DFT results

According to DFT (PBEsol), VHg2 in I4/mmm has an energy of formation of 0.27 eV/atom.

At the r2SCAN+SOC level, Cs2PtF4Cl2 in I4/mmm (+1% uniaxial strain along [001]) shows a volume of 23.2 Å³/atom.

At the Tersoff (force field) level, SiGe in P-3m1 (+1.5% biaxial strain in the (0001) plane) shows an energy relative to the unstrained cell of 5.833 meV/atom and a mean in-plane stress, positive in tension of 2.866 GPa.

According to DFT (PBEsol), Ta3Mo4 in R-3m has a lowest optical phonon at the zone centre (negative if imaginary) of 133.1 cm⁻¹, a resistivity from phonons at 300 K (in the basal plane) of 4.369 μΩ cm, a resistivity from phonons at 300 K (along c) of 5.492 μΩ cm, an electron-phonon coupling constant λ of 0.206 and an electrons' mean free path at 300 K of 20.23 nm.